Crystal & Space group & Case & Method & Remark & Result \\
\hline
indium monoselenide (InSe) & C2/m, No. 12 & at 300 K & r²SCAN+rVV10 & - & frequency at 50% cumulative lattice thermal conductivity for 100 nm grains 42 cm⁻¹; frequency at 90% cumulative lattice thermal conductivity for 100 nm grains 90 cm⁻¹ \\
BaV$_6$O$_{11}$ (barium vanadium oxide) & Cmcm, No. 63 & barium 3d core state, reference: barium, in space group 229 & r2SCAN & - & binding energy relative to the Fermi level 779.43 eV; core-level binding energy shift -1.07 eV; initial-state core-level shift -2.45 eV; final-state screening contribution to the chemical shift 1.38 eV \\
cubic antiperovskite Ca$_3$AsN & - & - & r2SCAN & - & ⟨ħω_LO⟩ 37 meV \\
K$_2$SrNb$_6$Cl$_{18}$ (potassium strontium niobium chloride) & R$\bar{3}$, No. 148 & at 300 K & r2SCAN & - & phonon thermal conductivity (κ$_{ph}$) 0.71 W/m-K; k$_L$ (no isotope scattering) 0.71 W/m-K; lattice thermal conductivity κ$_L$ for 100 nm grains 0.57 W/m-K; phononic thermal diffusivity 0.46 mm²/s; volumetric heat capacity at constant volume 1.55 MJ/(m³ K); heat-capacity-weighted mean anharmonic linewidth relative to frequency (%) 3.9 \\
IrPTe & Pbca, No. 61 & conduction-band electrons & r²SCAN+SOC & The undoped crystal's own electrons and holes change the coefficient by 10 μV/K or more up to 10¹⁸ per cm³ at 900 K, and the second set's often at heavier doping and lower temperature too. Those values hang on the gap, and on giving electrons and holes the same relaxation time. r2SCAN usually makes a gap too narrow. HSE06 gives these bands a gap of 1.54 eV & Seebeck coefficient α for a doping density of 1e+18/cm³ at 900 K -580 μV/K; Seebeck coefficient α for a doping density of 1e+19/cm³ at 900 K -448 μV/K; Seebeck coefficient α for a doping density of 1e+20/cm³ at 900 K -258 μV/K; Seebeck coefficient α for a doping density of 1e+21/cm³ at 900 K -107 μV/K \\
KLaPdO$_3$ (potassium lanthanum palladium oxide) & C2/m, No. 12 & - & r²SCAN+SOC & The undoped crystal's own electrons and holes change the coefficient by 10 μV/K or more up to 10¹⁹ per cm³ at 600 K and up to 10²⁰ at 900 K, and the second set's often at heavier doping and lower temperature too. Those values, of which some even have their sign reversed, hang on the gap, and on giving electrons and holes the same relaxation time. r2SCAN usually makes a gap too narrow. HSE06 gives these bands a gap of 2.19 eV & Seebeck coefficient at zero doping and T = 600 K -499 μV/K; Seebeck coefficient at zero doping and T = 900 K -359 μV/K \\
Ca-Zn-Al compound CaZn$_2$Al$_2$ & I4/mmm, No. 139 & - & r2SCAN & - & percent change in lattice parameter a per 1% change in volume 0.36; percent expansion of the c axis for 1% volume expansion 0.27 \\
Ho$_3$CuSnS$_7$ (holmium copper tin sulfide) & P6$_3$, No. 173 & - & r2SCAN & - & clamped-ion dielectric permittivity ε(∞) 7.14; ionic dielectric constant 8.32; refr. index 2.67; optical birefringence 0.011; normal-incidence reflectance below the band gap 0.207; α$_e$ 40.5 Å³ per formula unit \\